DFT results

Crystal & Symmetry & System & Method & Volume [Å³/atom] \\
\hline
trigonal NbReSe$_{2}$Te$_{2}$ & P3m1 & - & rVV10 & 24.7 \\
triclinic Te$_{2}$O$_{3}$F$_{2}$ & P$\bar{1}$ & +1% isotropic strain within the (001) plane & HSE06+D3(BJ) & 14.5 \\